trigonal Zn2CdMgO4 (No. 156), ordered, space group P3m1, 20% unlike pairs; MACE-MPA-0 (machine-learned potential); cell volume per atom 13.4 Å3/atom